First-principles data

Within r²SCAN+rVV10, Nb_As in α-arsenic(III) selenide (occupying 4e with 3 Se neighbours at an average 2.43 Å) is found to have a d_min(Nb–Se), q = +2 of 2.35 Å, an off-center distance of the Nb dopant, charge state +2 of 0.63 Å, a d_min(Nb–Se), q = +1 of 2.44 Å, an off-center distance of the Nb dopant, charge state +1 of 0.66 Å, a d_min(Nb–Se), q = 0 of 2.48 Å and an off-center distance of the Nb dopant, charge state 0 of 0.51 Å.